crystal, space group, method, formation energy from the elements [eV per atom], experimental value
chalcopyrite ZnSiP₂, -, hybrid DFT (HSE06), -0.39, formation enthalpy -123.9 kJ/mol
RbNa2P, Pmmn, r2SCAN+rVV10, -0.41, -
Li₃Cu₇P₄, "C2/m, monoclinic", DFT (r2SCAN), -0.33, -
MgHfBi, I4/mmm, DFT (r2SCAN), -0.28, -
Gd3In5O12, Ia-3d, DFT (r2SCAN), -2.47, -
V₇₂MnGe₂₃N₂₄, "Fmm2, orthorhombic", DFT (PBEsol), -0.84, -
CdBiSb, "P1, triclinic", r2SCAN+rVV10, 0.06, -
Mg₁₆ZrSn₁₅P₃₂, "I4̄, tetragonal", r2SCANh, -0.45, -
Nb₃VC₄, "Cmmm, orthorhombic", DFT (r2SCAN), -0.57, -
YMoN₂, "C2/m, monoclinic", DFT (r2SCAN), -1.14, -
RhCu₂, "P3̄m1, trigonal", vdW-DF-cx, 0.04, -
Cu2Al2Te3Se, C2, r2SCAN+rVV10, -0.47, -
Ce₅Si₃, "P6₃/mcm, hexagonal", r2SCAN+rVV10, -0.57, -
Bi₃SbTe₆, "Cm, monoclinic", r2SCAN+D4, -0.24, -
AuScO₂, "P6₃/mmc, hexagonal", HSEsol, -2.38, -
Ta₂CoB₂, "Immm, orthorhombic", DFT (r2SCAN), -0.69, -